Compound, Symmetry, System, Theory, Remark, Result, experimental value
Mg(IO3)2 (magnesium iodate), P3, -, r²SCAN+rVV10, -, formation energy -1.0 eV/atom, -
Li2MgO2, P-3m1, -, DFT (r2SCAN), -, volume 8 Å³/atom, -
Mg(BH4)2, I-4m2, gap: G0W0, the Bethe-Salpeter equation (on r²SCAN's bands), -, binding energy of the lowest singlet exciton by the Bethe-Salpeter equation 2.210 eV; height of the first bright exciton above the lowest singlet 124 meV; separation of the lowest singlet from the first that isn't dark 124 meV; total oscillator strength of the first bright exciton 9.10 per nm³; best-polarised oscillator strength of the first bright exciton 13.7 per nm³, -
FeNiSi4, P4/mmm, -, DFT (r2SCAN), -, net magnetic moment 0.0 μB/atom, -
K2Zn2O(SO4)2, I4, -, r²SCAN+rVV10, -, density 2.99 g/cm³; energy above competing phases 62 meV/atom; cohesive energy 4.26 eV/atom, -
Ag2GaSe2I, Cc, -, r²SCAN+rVV10, -, "hole mass in the heaviest direction 2.73 mₑ; holes' distance to the next band at their edge 0.11 eV; electrons' least distance to the next band, among the states near their edge 1.13 eV; holes' least distance to the next band, among the states near their edge 0.04 eV", -
GeSb2Se4, R-3m, -, derived from perturbation theory for the dielectric response (r²SCAN), -, largest principal refractive index 5.23; mean Born charge of Ge 5.15 e, -
NaBP2O7, Pcca, -, r²SCAN+rVV10, -, "lowest optical vibration at Γ 43 cm⁻¹; highest vibration at Γ, with the longitudinal shift 1324 cm⁻¹", -
Ba4CdPb6, P-6m2, -, r²SCAN+rVV10, -, volume 38 Å³/atom, -
HfZnAl2, P4_2/mmc, -, DFT (r2SCAN), -, net magnetic moment 0.0 μB/atom, -
CuReO4 (copper(I) perrhenate), P3_121, -, DFT (r2SCAN), -, net magnetic moment 0.0 μB/atom, -
Rb3Zr4Se8, R3m, -, r²SCAN+rVV10, -, ratio of the middle to the lowest plasma frequency 11.5, -
RbNa(BF4)F, P3m1, -, DFT (PBEsol), -, net magnetic moment 0.0 μB/atom, -
LuNi2Si3, I4/mmm, -, DFT (r2SCAN), -, density 7.18 g/cm³; cohesive energy 5.30 eV/atom; states at Fermi level 0.396 per eV per atom, -
CaHI (calcium hydride iodide), P4/nmm, -, HSE06+D3, -, calculated least direct gap 4.26 eV; density 4.21 g/cm³; energy above competing phases -43 meV/atom, density 3.76 g/cm³ (PbFCl type)
Ga4P4Se3S13, P1, -, r²SCAN+rVV10, -, density 3.07 g/cm³; cohesive energy 3.58 eV/atom, -
AcB6, Pm-3m, -, DFT (r2SCAN), -, resistivity at 300 K of a square wire 8 nm wide in r2SCAN 27.9 μΩ cm, -
AlO(OH), Pmn21, gap: G0W0, the Bethe-Salpeter equation (on r²SCAN's bands), -, binding energy of the lowest singlet exciton by the Bethe-Salpeter equation 0.536 eV; height of the first bright exciton above the lowest singlet 0.000 meV; separation of the lowest singlet from the first that isn't dark 0.000 meV; total oscillator strength of the first bright exciton 1.83 per nm³; best-polarised oscillator strength of the first bright exciton 5.5 per nm³; height of the lowest singlet exciton above the lowest triplet 85.5 meV, -
PtSeS, R3m, -, r²SCAN+rVV10, -, formation energy -0.4 eV/atom, -
YBiSe, P4/nmm, "wavelength: 633, thickness: 10", DFT (PBE), -, chroma C* 4; share of sunlight that a flat surface absorbs 46 %; share of daylight that a film 10 nm thick passes 38 %; width of the hyperbolic range of photon energy 1.28 eV, -
ErOBr, R-3m, -, r²SCAN+rVV10, 4f moments left out, net magnetic moment 0.0 μB/atom, -
inverse perovskite Ca3PbO, -, -, r²SCAN with spin-orbit coupling, -, inversion energy by r2SCAN (negative if inverted) -0.19 eV, -
Cs2HfCl6, Fm-3m, -, r²SCAN+rVV10, -, "lowest optical vibration 55 cm⁻¹; highest vibration at Γ, with the longitudinal shift 330 cm⁻¹", -
V2HO, R-3m, -, DFT (r2SCAN), -, largest atomic moment 1.03 μB; magnetisation 0.00 T; size of the spin polarisation at Fermi level 0.0 %; lead of parallel spins over the best other order -22 meV per magnetic atom, -